First-principles data

Interstitial Mn in rutile TiO2 in P42/mnm was studied in HSE, where its distance from the Mn atom to its nearest neighbour, O (charge +7) equals 1.79 Å, its distance from the Mn atom to its nearest neighbour, O (charge +4) equals 1.81 Å, its distance from the Mn atom to its nearest neighbour, O (charge +3) equals 1.81 Å, its distance from the Mn atom to its nearest neighbour, O (charge +2) equals 1.92 Å and its distance from the Mn atom to its nearest neighbour, O (charge +1) equals 1.92 Å.
Mn on the Al site in sapphire (Al2O3) was studied in DD-RSH-CAM (remark: this charge state isn't settled), where its distance from the Mn atom to its nearest neighbour, O (charge -1) equals 1.99 Å and its displacement of the Mn atom from the lattice site (charge -1) equals 0.18 Å.
Within r²SCAN, Mn on the Zn site in zincite (ZnO) is found to have a distance from the Mn atom to its nearest neighbour, O (charge +3) of 1.73 Å, a displacement of the Mn atom from the lattice site (charge +3) of 0.01 Å, a distance from the Mn atom to its nearest neighbour, O (charge +2) of 1.80 Å, a displacement of the Mn atom from the lattice site (charge +2) of 0.06 Å, a distance from the Mn atom to its nearest neighbour, O (charge +1) of 1.90 Å and a displacement of the Mn atom from the lattice site (charge +1) of 0.04 Å.
Mn on the In site in ZnInGaO4 in R3m, rhombohedral was studied in HSE (remark: this charge state isn't settled), where its distance from the Mn atom to its nearest neighbour, O (charge +1) equals 1.95 Å, its displacement of the Mn atom from the lattice site (charge +1) equals 0.01 Å, its distance from the Mn atom to its nearest neighbour, O (charge 0) equals 1.99 Å, its displacement of the Mn atom from the lattice site (charge 0) equals 0.01 Å, its distance from the Mn atom to its nearest neighbour, O (charge -1) equals 2.21 Å and its displacement of the Mn atom from the lattice site (charge -1) equals 0.02 Å.